DFT results

compound	symmetry	system	method	result
CuSbF6 (1 1 0)	Fm-3m, cubic	terminated by 2 F, with CuSbF2 beneath	DFT-r2SCAN	F surface-atom displacement along the outward normal, referenced to the slab center 0.02 angstrom
stibnite Sb2S3	Pnma	(101) surface, ending in S over S	r²SCAN+rVV10	S surface-atom displacement along the outward normal, referenced to the slab center -0.07 angstrom
YNiIn2 (0 0 1)	Cmcm, orthorhombic	In-terminated, with YNi beneath	DFT-r2SCAN	In surface-atom displacement along the outward normal, referenced to the slab center -0.04 angstrom
Er5Au2Bi (1 0 1)	I4/mcm, tetragonal	terminated by half a layer of Er, with Er and Au beneath	DFT-r2SCAN	Er surface-atom displacement along the outward normal, referenced to the slab center -0.20 angstrom
B2 IrAl	Pm-3m	(111) surface, ending in half a plane of Ir over Al	DFT-r2SCAN	Ir surface-atom displacement along the outward normal, referenced to the slab center -0.29 angstrom
Ba3Si6O12N2 (11-21)	P-3, trigonal	N-terminated, with SiO beneath	DFT-r2SCAN	N surface-atom displacement along the outward normal, referenced to the slab center 0.09 angstrom
Zr3Sb (1 0 0)	I-4, tetragonal	ZrSb-terminated, with Zr beneath	DFT-r2SCAN	Sb surface-atom displacement along the outward normal, referenced to the slab center 0.09 angstrom; Zr surface-atom displacement along the outward normal, referenced to the slab center -0.30 angstrom
KCuZrSe3 (0 1 0)	Cmcm, orthorhombic	terminated by half a layer of K, with 2 Se beneath	DFT-r2SCAN	K surface-atom displacement along the outward normal, referenced to the slab center -0.41 angstrom
Ti2NbC2 (1 3 1)	C2/c, monoclinic	Ti2NbC2-terminated, with Ti2NbC2 beneath	DFT-r2SCAN	C surface-atom displacement along the outward normal, referenced to the slab center 0.12 angstrom
AuAlSe2 (1 0 1)	P42/m, tetragonal	Se-terminated, with AlSe beneath	r²SCAN+rVV10	Se surface-atom displacement along the outward normal, referenced to the slab center 0.33 angstrom
Ge5AsTe4 (1 0 1)	I4/mmm, tetragonal	terminated by half a layer of Ge, with Te, Ge, Te, Ge and As beneath	r²SCAN+rVV10	Ge surface-atom displacement along the outward normal, referenced to the slab center -0.61 angstrom
Ti3P-type Nb3Si	P42/n	(001) surface, ending in Nb (out of NbSi) over Si (out of NbSi) and Nb	DFT-r2SCAN	Nb surface-atom displacement along the outward normal, referenced to the slab center -0.33 angstrom